DFT results

single Rh adatom at an A-type step on Rh(111) with Ta in every other edge site / transition-state theory on PBEsol (remark: the same calculation in r2SCAN+rVV10 missed its lab check on barriers; the added element's arrangement is assumed) / single-path hop rate of a step-attached adatom along the step foot at 25 °C 5.3e-05 s⁻¹ / single-path hop rate of a step-attached adatom along the step foot at 100 °C 0.13 s⁻¹ / single-path hop rate of a step-attached adatom along the step foot at 250 °C 980 s⁻¹ / single-path hop rate of a step-attached adatom along the step foot at 400 °C 140000 s⁻¹
a single Al adatom at a close-packed step of Al(100) / transition-state theory on r²SCAN+rVV10 (remark: this method missed its lab check on barriers) / single-path hop rate of a step-attached adatom along the step foot at 25 °C 2.7e+07 s⁻¹ / single-path hop rate of a step-attached adatom along the step foot at 100 °C 3.1e+08 s⁻¹ / single-path hop rate of a step-attached adatom along the step foot at 250 °C 5.2e+09 s⁻¹ / single-path hop rate of a step-attached adatom along the step foot at 400 °C 2.5e+10 s⁻¹